Relaxed structures from a DFT study of one S atom on free-standing monolayer h-BN with a Stone-Wales defect; the relaxed defect's two sides differ

They can include metastable forms, forms that only their symmetry keeps from distorting, and reference structures, such as a clean host or a free molecule. Many lattices were held, and may come from another functional. Learned potentials proposed many of the starting structures, and made any amorphous part.

A sheet (36 B, 36 N and 1 S atoms), relaxed in r2SCAN+rVV10:
73
Lattice="14.9898 0 0 -7.4949 12.9816 0 0 0 14" pbc="T T F"
N 0.652 4.06 5.409
B 1.912 4.756 5.443
N 3.169 4.023 5.464
N 1.94 1.919 5.576
B 3.187 2.59 5.591
B 0.713 2.654 5.553
B 4.415 4.715 5.625
N 1.886 6.186 5.567
B -0.608 4.711 5.658
N -0.63 6.156 5.73
N 4.395 6.151 5.689
B 0.62 6.885 5.71
B 3.138 6.881 5.703
N 5.651 3.964 5.769
N -0.402 1.838 5.905
N 4.375 1.821 5.854
B 5.642 2.522 5.89
N -1.801 3.905 5.879
B 6.905 4.667 5.888
N 6.893 6.109 5.912
B 5.641 6.841 5.872
B -1.877 6.866 5.912
N 0.602 8.319 5.886
N 3.113 8.305 5.905
N 8.157 3.938 6.007
B 9.417 4.644 6.044
B 11.926 4.638 5.983
N -3.097 6.098 5.977
N 9.398 6.091 6.048
N -1.904 8.315 6.022
B -0.655 9.037 6.017
B 1.856 9.025 5.988
B 4.269 0.391 6.099
B 1.735 0.624 6.137
N 6.883 1.8 6.068
B 13.241 2.435 6.07
B 8.157 2.499 6.101
N 10.68 3.914 6.086
B 8.141 6.813 6.059
B 10.639 6.822 6.064
N 5.614 8.266 6.053
B 4.36 8.988 6.114
N -0.676 10.477 6.139
B 6.833 0.362 6.166
N 9.416 1.779 6.24
B 10.7 2.471 6.223
N 8.119 8.244 6.239
N -4.379 8.272 6.165
B -3.159 9.039 6.164
N 1.846 10.456 6.183
B -1.941 11.202 6.199
B 0.589 11.182 6.194
N -1.952 12.647 6.183
N 0.602 12.622 6.245
B 9.377 0.338 6.311
N 11.98 1.738 6.346
B 6.852 8.942 6.314
B 9.361 8.971 6.339
N -3.207 10.497 6.259
N -4.557 12.699 6.271
N 0.244 0.615 6.406
N 4.337 10.399 6.398
B -4.482 11.224 6.43
B 3.101 11.151 6.358
N 3.133 12.593 6.452
B 11.911 0.297 6.602
N 6.815 10.314 6.732
N -5.66 10.395 6.651
B 5.559 11.054 6.753
N 5.568 12.485 7.004
B 8.074 10.851 7.198
B 6.955 12.817 7.27
S 8 12.039 8.591

A sheet (36 B, 36 N and 1 S atoms), relaxed in r2SCAN+rVV10:
73
Lattice="14.9898 0 0 -7.4949 12.9816 0 0 0 14" pbc="T T F"
N 0.3 0.343 5.668
B 1.764 0.518 6.141
B 4.297 0.365 6.207
B 13.172 2.448 6.246
N -4.505 12.645 6.153
N -1.928 12.626 6.234
B 9.371 0.337 6.339
B 6.843 0.351 6.259
N 4.383 1.811 6.274
N 6.882 1.794 6.254
N 9.396 1.78 6.279
N 11.925 1.751 6.286
B 5.639 2.52 6.29
B 8.143 2.505 6.272
B 10.659 2.485 6.265
N -1.821 3.905 6.279
N 8.145 3.948 6.301
N 10.653 3.931 6.258
B 11.901 4.648 6.286
B 9.396 4.663 6.309
N -3.107 6.099 6.333
N -0.659 10.461 6.326
B -1.92 11.184 6.286
N 0.607 12.613 6.309
N -0.467 1.732 6.386
N 1.941 1.903 6.416
B 3.183 2.576 6.414
N 5.643 3.965 6.359
B -0.607 4.688 6.404
B 4.406 4.708 6.439
B 6.895 4.677 6.36
N -0.625 6.128 6.4
N 6.888 6.118 6.438
N 9.386 6.106 6.384
B 10.629 6.831 6.382
B -1.877 6.85 6.365
B 0.623 6.858 6.446
N -4.38 8.281 6.44
N -1.894 8.297 6.37
N 0.609 8.297 6.427
B -3.149 9.026 6.393
B -0.645 9.019 6.374
N -3.182 10.478 6.35
N 1.855 10.452 6.449
B -4.451 11.207 6.431
B 0.602 11.172 6.358
B 11.894 0.308 6.507
B 0.712 2.588 6.486
N 0.65 4.002 6.529
N 3.159 4.006 6.494
B 1.906 4.718 6.516
N 1.882 6.149 6.489
N 4.389 6.142 6.469
B 5.639 6.849 6.486
B 8.136 6.833 6.476
B 3.135 6.861 6.489
N 3.117 8.295 6.508
B 1.862 9.014 6.466
B 3.113 11.161 6.528
N 3.124 12.599 6.457
N 5.623 8.282 6.57
N 8.125 8.269 6.62
B 4.369 9.003 6.585
B 9.365 9 6.606
B 6.87 8.988 6.693
N 4.357 10.436 6.66
N -5.64 10.446 6.789
B 5.6 11.145 6.836
N 5.601 12.578 6.801
B 14.449 0.188 6.882
N 6.855 10.406 6.94
B 8.113 11.032 7.27
S -6.931 12.551 8.332

A sheet (36 B, 36 N and 1 S atoms), relaxed in r2SCAN+rVV10:
73
Lattice="14.9898 0 0 -7.4949 12.9816 0 0 0 14" pbc="T T F"
N 6.822 10.282 5.475
B 6.857 8.871 5.627
N 4.317 10.366 5.621
B 5.572 11.02 5.575
N 5.598 8.187 5.688
B 4.345 8.927 5.717
N 8.129 8.222 5.841
N 5.688 12.448 5.834
N 3.1 8.259 5.941
B 3.112 11.136 5.866
B 7.951 11.081 5.868
N 6.901 6.073 6.047
B 5.635 6.781 5.963
B 8.154 6.788 6.011
B 1.854 9.002 6.041
B 9.336 9.01 6.018
N 1.849 10.445 5.987
N 3.183 12.578 6.031
B 11.977 0.273 6.101
N -5.725 10.48 6.077
B 9.416 0.318 6.204
N 4.39 6.111 6.192
N 9.408 6.079 6.179
B 3.138 6.846 6.192
B 10.634 6.833 6.247
N -4.399 8.291 6.191
N 0.604 8.31 6.231
N -0.669 10.476 6.242
B 0.6 11.172 6.157
B 7.083 12.516 6.163
N 0.635 12.609 6.237
N 9.451 1.756 6.318
N 8.18 3.923 6.305
B 6.92 4.647 6.262
B 9.435 4.634 6.287
N -1.909 8.319 6.33
B -3.172 9.048 6.282
B -0.656 9.034 6.267
N -3.214 10.503 6.335
B -1.936 11.2 6.347
B 6.865 0.347 6.382
N 12.013 1.708 6.399
N 6.914 1.785 6.437
B 8.184 2.482 6.359
B 10.728 2.453 6.373
N 10.698 3.906 6.391
N 5.669 3.956 6.44
N -3.1 6.109 6.397
B -1.877 6.872 6.419
B 0.63 6.882 6.417
B -4.499 11.243 6.38
N -1.921 12.639 6.44
B 4.425 4.703 6.467
B 11.934 4.65 6.474
N -0.619 6.166 6.538
N 1.899 6.182 6.465
B 4.307 0.382 6.632
B 5.666 2.515 6.551
N -1.793 3.927 6.65
B 13.247 2.454 6.66
B -0.584 4.735 6.725
N -4.503 12.681 6.679
N 4.412 1.827 6.751
N 3.193 4.046 6.767
B 1.945 4.784 6.754
N 0.143 0.59 6.942
N -0.395 1.902 6.94
B 3.218 2.617 6.948
N 0.694 4.114 6.954
B 0.778 2.716 7.103
B 1.825 0.529 7.212
N 1.994 1.981 7.25
S -6.909 12.78 8.525

A sheet (36 B, 36 N and 1 S atoms), relaxed in r2SCAN+rVV10:
73
Lattice="14.9898 0 0 -7.4949 12.9816 0 0 0 14" pbc="T T F"
B 6.896 0.329 6.146
N 6.895 1.77 6.118
B 8.147 2.492 6.128
N 5.649 3.939 6.144
N 8.144 3.937 6.141
N 0.638 12.583 6.139
B 9.38 0.327 6.194
N 9.383 1.766 6.167
B 5.658 2.498 6.168
N 3.157 3.943 6.245
B 4.404 4.665 6.184
B 6.901 4.659 6.15
B 9.399 4.651 6.209
N 1.899 6.1 6.24
N 4.399 6.105 6.195
N 6.895 6.104 6.203
N 9.391 6.1 6.24
B 0.642 6.813 6.244
B 3.146 6.824 6.225
B 5.646 6.824 6.235
N 0.643 8.257 6.218
B -0.605 8.977 6.231
B 1.891 8.98 6.233
N -0.609 10.421 6.207
N 1.889 10.419 6.229
B 0.643 11.143 6.184
N -1.848 12.586 6.226
N -0.541 1.728 6.281
N 4.412 1.775 6.285
B 10.64 2.482 6.283
N 10.637 3.933 6.277
B 11.896 4.646 6.348
B 1.897 4.66 6.283
N -3.101 6.096 6.28
N -0.603 6.092 6.281
B -1.853 6.811 6.277
B 8.145 6.818 6.269
B 10.644 6.81 6.275
N -4.349 8.258 6.329
N -1.855 8.26 6.264
N 3.146 8.266 6.253
N 5.642 8.266 6.337
B -3.099 8.976 6.328
B 4.391 8.992 6.345
B -1.85 11.144 6.271
B 3.134 11.144 6.334
N 3.116 12.578 6.324
B 4.424 0.336 6.351
N 11.85 1.756 6.446
B 3.182 2.516 6.357
N 0.657 3.933 6.352
B -0.618 4.645 6.375
N 8.14 8.263 6.396
B 9.398 8.961 6.447
N -3.104 10.426 6.386
N 4.39 10.43 6.449
B 11.834 0.329 6.534
B 0.682 2.503 6.454
N -1.858 3.945 6.486
B 6.883 8.972 6.473
N 1.946 1.795 6.584
B -4.332 11.139 6.581
N -4.309 12.595 6.612
B 13.123 2.477 6.724
N -5.585 10.401 6.668
N 6.878 10.406 6.739
B 5.612 11.17 6.7
B 2.054 0.421 6.89
N 5.557 12.589 6.85
B 8.145 10.991 6.969
B 14.138 0.541 7.207
N -0.991 1.886 7.84
S -6.799 12.607 7.882

A sheet (36 B, 36 N and 1 S atoms), relaxed in r2SCAN+rVV10:
73
Lattice="14.9898 0 0 -7.4949 12.9816 0 0 0 14" pbc="T T F"
S -6.853 12.57 6.047
N -0.759 1.948 6.39
B 2.062 0.421 6.889
B 14.219 0.516 6.929
B 8.141 10.975 6.981
N 1.921 1.8 7.096
N 5.578 12.599 7.118
B 0.585 2.476 7.249
N 6.875 10.402 7.236
B 5.616 11.169 7.242
N -4.309 12.589 7.192
N -5.587 10.393 7.262
B -4.335 11.138 7.294
B 4.421 0.339 7.423
B 11.843 0.336 7.367
B 3.15 2.515 7.367
B 13.165 2.486 7.4
N 4.388 10.432 7.439
N 4.396 1.777 7.457
N 11.873 1.765 7.473
N 0.635 3.936 7.456
N 3.142 3.942 7.509
B 1.874 4.65 7.522
B 4.385 8.99 7.544
B 6.878 8.966 7.483
B 9.396 8.956 7.511
N -3.108 10.427 7.5
B 3.131 11.149 7.512
N 3.118 12.586 7.504
B 6.892 0.333 7.631
B 9.378 0.332 7.608
B 5.643 2.498 7.595
B 10.646 2.487 7.618
N -1.85 3.941 7.619
N 5.638 3.937 7.642
B -0.607 4.656 7.59
B 4.387 4.658 7.606
N 1.888 6.097 7.615
N 4.388 6.1 7.643
B 3.135 6.819 7.627
B 5.635 6.817 7.648
N -4.352 8.257 7.637
N 3.14 8.266 7.614
N 5.634 8.262 7.58
N 8.136 8.26 7.568
B -3.103 8.979 7.609
B 1.888 8.984 7.627
N -0.611 10.426 7.64
N 1.887 10.425 7.606
B -1.852 11.148 7.57
B 0.64 11.148 7.634
N -1.85 12.59 7.565
N 0.636 12.589 7.646
N 6.887 1.773 7.653
N 9.384 1.771 7.651
B 8.141 2.493 7.685
N 8.137 3.935 7.718
N 10.638 3.932 7.699
B 9.394 4.65 7.726
B 11.899 4.644 7.695
B 6.889 4.655 7.694
N -3.102 6.096 7.733
N -0.606 6.103 7.674
N 6.887 6.1 7.69
N 9.387 6.098 7.726
B -1.855 6.816 7.705
B 0.64 6.819 7.653
B 8.138 6.813 7.674
B 10.642 6.809 7.711
N -1.859 8.265 7.68
N 0.64 8.265 7.665
B -0.608 8.983 7.663
N -0.511 1.653 7.953

A sheet (36 B, 36 N and 1 S atoms), relaxed in r2SCAN+rVV10:
73
Lattice="14.9898 0 0 -7.4949 12.9816 0 0 0 14" pbc="T T F"
S -6.935 12.544 5.669
B 8.112 11.03 6.737
B 14.448 0.187 7.119
N 6.855 10.405 7.074
N -5.64 10.445 7.216
B 5.599 11.145 7.18
N 5.6 12.577 7.206
B 6.869 8.989 7.328
N 8.125 8.269 7.396
B 4.369 9.004 7.448
B 9.365 8.999 7.403
N 4.357 10.436 7.366
B 11.894 0.308 7.501
B 0.713 2.589 7.51
N 0.651 4.003 7.477
N 3.16 4.007 7.521
B 1.907 4.719 7.501
N 1.882 6.15 7.542
B 5.639 6.849 7.546
B 8.136 6.833 7.542
B 3.135 6.862 7.547
N 3.118 8.296 7.531
N 5.624 8.283 7.461
B 3.113 11.161 7.496
N -0.467 1.732 7.611
N 1.942 1.903 7.574
B 3.183 2.577 7.59
B -0.606 4.688 7.606
B 4.406 4.708 7.586
N -0.624 6.128 7.619
N 4.389 6.143 7.566
N 6.888 6.118 7.589
N 9.387 6.106 7.629
B 10.629 6.832 7.628
B 0.624 6.859 7.583
N -4.38 8.28 7.569
N -1.894 8.297 7.649
N 0.609 8.297 7.607
B -3.149 9.026 7.619
B 1.863 9.014 7.57
N 1.855 10.452 7.582
B -4.452 11.207 7.574
N 3.124 12.599 7.559
B 9.371 0.337 7.677
N 4.383 1.811 7.734
N 9.396 1.78 7.733
N 11.925 1.752 7.718
B 5.639 2.52 7.726
B 8.143 2.505 7.744
B 10.659 2.485 7.743
N -1.821 3.906 7.726
N 8.145 3.949 7.717
N 5.643 3.965 7.664
B 11.901 4.648 7.721
B 6.895 4.677 7.663
B 9.396 4.663 7.704
N -3.107 6.099 7.677
B -1.877 6.85 7.652
B -0.645 9.02 7.652
N -3.182 10.478 7.661
N -0.659 10.461 7.698
B -1.92 11.184 7.73
B 0.602 11.172 7.667
N 0.607 12.613 7.711
B 4.297 0.365 7.799
B 6.843 0.351 7.758
N 6.882 1.794 7.763
B 13.173 2.449 7.757
N 10.654 3.931 7.751
N -4.506 12.646 7.848
N -1.928 12.626 7.78
B 1.765 0.52 7.856
N 0.302 0.346 8.331

A sheet (36 B, 36 N and 1 S atoms), relaxed in r2SCAN+rVV10:
73
Lattice="14.9898 0 0 -7.4949 12.9816 0 0 0 14" pbc="T T F"
B 4.372 0.361 5.917
B 6.87 0.361 5.901
B 9.367 0.361 5.922
N 4.373 1.803 5.919
N 6.87 1.803 5.903
N 9.366 1.803 5.923
B 5.622 2.525 5.909
B 8.117 2.525 5.912
N 3.124 3.967 5.945
N 5.621 3.967 5.91
N 8.118 3.967 5.912
N 10.615 3.967 5.95
B 1.877 4.692 5.95
B 4.373 4.689 5.92
B 6.87 4.688 5.908
B 9.366 4.689 5.923
N -3.125 6.132 5.915
N -0.625 6.129 5.925
N 1.874 6.132 5.912
N 4.372 6.13 5.908
N 6.87 6.13 5.908
N 9.367 6.13 5.909
B -1.875 6.852 5.91
B 0.624 6.852 5.909
B 3.123 6.852 5.904
B 5.621 6.851 5.908
B 8.118 6.851 5.908
B 10.616 6.852 5.905
N -4.373 8.294 5.896
N -1.874 8.293 5.891
N 0.624 8.293 5.891
N 3.122 8.294 5.896
N 5.62 8.293 5.912
N 8.119 8.293 5.911
B -3.124 9.015 5.892
B -0.625 9.015 5.89
B 1.873 9.015 5.893
B 4.371 9.013 5.908
B 6.87 9.013 5.924
B 9.368 9.013 5.907
N -5.621 10.455 5.918
N -3.124 10.457 5.894
N -0.625 10.457 5.889
N 1.873 10.458 5.898
N 4.37 10.455 5.921
B -4.372 11.178 5.915
B -1.874 11.178 5.894
B 0.624 11.178 5.897
B 3.122 11.178 5.92
N -4.373 12.621 5.932
N -1.875 12.621 5.9
N 0.624 12.621 5.903
N 3.123 12.621 5.939
B 1.876 0.359 5.985
B 11.863 0.359 5.99
N 1.88 1.803 5.998
N 11.859 1.803 6.002
B 3.128 2.526 5.953
B 10.611 2.526 5.958
N -1.878 3.973 5.996
N 0.627 3.973 5.995
B -0.625 4.691 5.98
B 11.862 4.692 5.952
N 6.87 10.455 5.952
B 5.619 11.172 5.959
B 8.121 11.172 5.956
N -6.867 12.615 6.001
N 5.617 12.615 6.004
B 14.365 0.313 6.124
B 0.665 2.548 6.12
B 13.074 2.548 6.122
N -0.625 1.803 6.232
S -0.624 1.807 8.111
